r²SCAN+rVV10 gives orthorhombic Na2PtBr5 (Cmcm, orthorhombic) a total DOS at the Fermi energy calculated with SOC of 0.07 per eV per atom.
r²SCAN gives tetragonal Zr4IrAg (P4/mmm, tetragonal) a total DOS at the Fermi energy calculated with SOC of 0.62 per eV per atom.
r²SCAN gives cubic TiCoPtIn (F-43m, cubic) a total DOS at the Fermi energy calculated with SOC of 0.24 per eV per atom.
r²SCAN predicts that orthorhombic Sc12Co5Sn (Immm, orthorhombic) has a total DOS at the Fermi energy calculated with SOC of 0.54 per eV per atom.
r²SCAN predicts that tetragonal Ca2Pd3AgSn4 (P-4m2, tetragonal) has a total DOS at the Fermi energy calculated with SOC of 0.42 per eV per atom.
r²SCAN gives trigonal Pd9Au2Bi4 (P-3m1, trigonal) a total DOS at the Fermi energy calculated with SOC of 0.32 per eV per atom.
r²SCAN gives monoclinic Sc4GaTe2Se (P2/m, monoclinic) a total DOS at the Fermi energy calculated with SOC of 0.38 per eV per atom.
r²SCAN gives monoclinic Na3Au2Sn4 (C2/m, monoclinic) a total DOS at the Fermi energy calculated with SOC of 0.20 per eV per atom.